Computed values

According to HSE06 ΔSCF on r2SCAN+rVV10 geometries, a surface Ga atom (bonded to 3 O, and to N of the adsorbate; 1.0 Å below the adsorbate-free surface's top heavy atom) beside the adsorbed product of the step O-H* + Ti(NMe2)4 → O-Ti(NMe2)3* + HNMe2 on OH-terminated amorphous InGaZnO4 (6.9 OH nm⁻²) (coverage 0.86 per nm²) (remark: its lab check passed, but had no case like this; one small patch, and a learned potential made the glass; the surface is metastable, as it has a lower form; its calibration, in a metal, may not carry over; the product may have lower forms) has a Ga 2p3/2 BE (vs. E_vac of the adsorbate-free surface, one-point calibration to experiment) of 1122.04 eV.